DFT results

TiCl2F (space group Immm), element: Ti by PBEsol+U+V (U and V by linear response) → maximum atomic moment m_max within PBEsol+U+V 0.69 Bohr magnetons
RbFeF3 (space group P4/mmm), element: Fe by PBEsol+U+V (U and V by linear response) → maximum atomic moment m_max within PBEsol+U+V 3.42 Bohr magnetons
hematite (Fe₂O₃), element: Fe by PBEsol+U+V (U and V by linear response) → maximum atomic moment m_max within PBEsol+U+V 3.80 Bohr magnetons
Na2CoTcO4 (space group P2/m), element: Tc by PBEsol+U+V (U and V by linear response) → maximum atomic moment m_max within PBEsol+U+V 2.59 Bohr magnetons
CsCoO2 (space group Pna21), element: Co by PBEsol+U+V (U and V by linear response) → maximum atomic moment m_max within PBEsol+U+V 2.65 Bohr magnetons
MgV₃O₄ (space group C2/m, No. 12), element: V by PBEsol+U+V (U and V by linear response) → maximum atomic moment m_max within PBEsol+U+V 2.25 Bohr magnetons
Ba₂FeWO₆ (space group P4mm, No. 99), element: Fe by PBEsol+U+V (U and V by linear response) → maximum atomic moment m_max within PBEsol+U+V 3.32 Bohr magnetons
MnCr₂O₆ (space group P1̄, No. 2), element: Cr by PBEsol+U+V (U and V by linear response) → maximum atomic moment m_max within PBEsol+U+V 2.86 Bohr magnetons